Calculations on AuNa<sub>2</sub>KO<sub>2</sub> (001) (Ibam, no. 72) (same orientation, cut at a different position) with r2SCAN (remark: may be polar) yield a surface energy of 1.5 J/m2.
With r2SCAN, we obtain for MgTb<sub>2</sub>S<sub>4</sub> (210) (Fd-3m, no. 227) a surface energy of 0.8 J/m2.